DFT results

(10-10) slab in vacuum with 6 cation layers cleaved from bulk wurtzite GaN (space group P6_3mc), unpassivated slab, 2×1 in-plane supercell, 1 Y in place of Ga per 33 Å², dopants in the second cation plane / r2SCAN on r2SCAN+rVV10 geometries (remark: not checked against measurements) / solution energy (taking up rock-salt YN and giving off wurtzite GaN): 1.214 eV per Y / change in the vacuum level difference across the slab relative to the undoped slab (surface closer to the dopants minus surface farther away): -0.56 eV
freestanding (001)-oriented monoclinic Hf0.5Zr0.5O2 (P21/c) thin film with a thickness of 6 cation layers, Hf and Zr in alternate planes, 2×1 cell, bare, doped with 1 Y for Hf and 1 interstitial H per 53 Å² cell, dopants in the second cation layer at the face with the lower vacuum level before doping / r2SCAN on r2SCAN+rVV10 geometries (remark: not checked against measurements; includes a move of the H to the surface) / solution energy for uptake of bixbyite Y2O3 and H2O and release of monoclinic HfO2: -0.910 eV per Y / vacuum-level offset relative to its undoped value (high-E_vac face minus low-E_vac face, labelled prior to doping): 1.38 eV